DFT results

[r2SCAN+rVV10] orthorhombic CsSbTeO6 (Imma): Wulff shape elongation = 1.04, degree of flatness of the equilibrium particle shape = 1.02, relative area of the most exposed facet family in the Wulff construction = 39 %, weighted surface energy of the Wulff shape = 1.19 J/m², formation energy at a particle size of 5 nm = -1.459 eV/atom